First-principles data

Task: estimate the r2SCAN on HSE06 geometries result for a manganese substitutional on gallium neighboring a sulfur substitutional on nitrogen in wurtzite GaN [P6₃mc, no. 186] (charge +1, spin 2, about Cs symmetry, nucleus: Ga with 4 N at 1.93 to 1.96 Å, 3.28 Å from the atom with the most spin, mean of 2 alike).
Answer: quadrupole coupling eQVzz/h of ⁶⁹Ga -5.82 MHz and net spin on the atom (in its Voronoi cell) 0.012 electrons

Task: estimate the r2SCAN on HSE06 geometries result for an indium substitutional on gallium neighboring a zinc substitutional on gallium in monoclinic Ga₂O₃ (charge 0, spin 1/2, on the Ga site with 4 O at a mean 1.84 Å and the Ga site with 6 O at a mean 2.00 Å, about Cs symmetry, nucleus: Ga with 4 O at 1.83 to 1.87 Å, 4.44 Å from the atom with the most spin, mean of 2 alike) (remark: the sign means little, as η is near 1).
Answer: quadrupole coupling eQVzz/h of ⁶⁹Ga -14.5 MHz